1. KLaTi₂O₆ (P4/mmm, tetragonal), +1.2% (001) biaxial strain: DFT-PBEsol strain energy 3.307 meV per atom, average in-plane stress (tensile positive) 3.955 GPa